Computed values

tetragonal La$_2$PtAg (P4/mmm) by PET-OMat-S (machine-learned potential) => elastic modulus C$_{44}$ 5.77 GPa, Poisson's ratio from the Hill-averaged bulk and shear moduli 0.419, longitudinal wave velocity of the polycrystalline aggregate 2.820 km s⁻¹, transverse sound velocity v$_t$ of the polycrystalline aggregate 1.053 km s⁻¹, Debye temperature derived from elastic moduli 119.5 K
tetragonal Zr$_2$N (P4$_2$/mnm) by PET-OMAD-S (machine-learned potential) => elastic modulus C$_{44}$ 108.6 GPa, Poisson's ratio from the Hill-averaged bulk and shear moduli 0.265
tetragonal AgGa$_3$ (P4/mmm) by PBEsol => elastic modulus C$_{44}$ -1.31 GPa
trigonal NbV$_3$CN$_3$ (P3m1) by PET-OMat-S (machine-learned potential) => elastic modulus C$_{44}$ 178.4 GPa, Poisson's ratio from the Hill-averaged bulk and shear moduli 0.225, longitudinal wave velocity of the polycrystalline aggregate 9.646 km s⁻¹, transverse sound velocity v$_t$ of the polycrystalline aggregate 5.743 km s⁻¹, Debye temperature derived from elastic moduli 896.4 K
rhombohedral Cu$_2$ZrCl$_6$ (R-3) by PET-OMat-S+D3(BJ) (machine-learned potential) => elastic modulus C$_{44}$ 6.92 GPa, Poisson's ratio from the Hill-averaged bulk and shear moduli 0.306
trigonal InGa$_3$P$_3$Sb (P3m1) by PET-MAD-S 1.6 (machine-learned potential) => elastic modulus C$_{44}$ 31.48 GPa, Poisson's ratio from the Hill-averaged bulk and shear moduli 0.264, Vickers hardness H$_V$ from an empirical formula 5.586 GPa, longitudinal wave velocity of the polycrystalline aggregate 4.937 km s⁻¹, transverse sound velocity v$_t$ of the polycrystalline aggregate 2.798 km s⁻¹, Debye temperature derived from elastic moduli 322.6 K
trigonal BeZn$_7$S$_5$Se$_3$ (P3m1) by PET-OMat-S+D3(BJ) (machine-learned potential) => elastic modulus C$_{44}$ 28.52 GPa, Poisson's ratio from the Hill-averaged bulk and shear moduli 0.301, longitudinal wave velocity of the polycrystalline aggregate 5.083 km s⁻¹, transverse sound velocity v$_t$ of the polycrystalline aggregate 2.711 km s⁻¹, Debye temperature derived from elastic moduli 332.8 K
Cd3BeS3Te (R3m) by PET-OMAD-S (machine-learned potential) => elastic modulus C$_{44}$ 18.80 GPa, Poisson's ratio from the Hill-averaged bulk and shear moduli 0.341, longitudinal wave velocity of the polycrystalline aggregate 4.181 km s⁻¹, transverse sound velocity v$_t$ of the polycrystalline aggregate 2.054 km s⁻¹, Debye temperature derived from elastic moduli 239.1 K